Computed values

DFT-r2SCAN predicts that GaAlSrS2Se2 (space group Ama2, orthorhombic) has a density ρ of 3.780 g/cc, a ⟨dNN⟩ of 2.437 Å, a lattice parameter a of 10.84 Å, a length of lattice vector b of 10.75 Å, a unit-cell parameter c of 6.127 Å and a mean nearest-neighbour (NN) distance of gallium for a coordination number of 4 of 2.357 Å.

DFT-r2SCAN predicts that In3Cu2 (space group P-3m1, trigonal) has a density ρ of 8.135 g/cc, a ⟨dNN⟩ of 2.717 Å, a lattice parameter a of 4.501 Å, a unit-cell parameter c of 5.487 Å and a mean distance between the In site and its first-shell neighbors of 2.931 Å.

DFT-r2SCAN gives tantalum hemicarbide (Ta2C) (space group P-31m, trigonal) a density ρ of 15.01 g/cc, a ⟨dNN⟩ of 2.179 Å, a lattice parameter a of 5.405 Å, a unit-cell parameter c of 4.905 Å and an average Ta-site bond length (3 nearest neighbors) of 2.182 Å. In the lab, Ta2C (P-3m1) shows a density of 15.1 g/cm³ (298 K).

DFT-r2SCAN predicts that Ga4AsP3 (space group P-43m) has a density ρ of 4.449 g/cc, a ⟨dNN⟩ of 2.377 Å, a lattice parameter a of 5.504 Å, a mean nearest-neighbour (NN) distance of phosphorus for a coordination number of 4 of 2.370 Å and a mean nearest-neighbour (NN) distance of arsenic for a coordination number of 4 of 2.423 Å.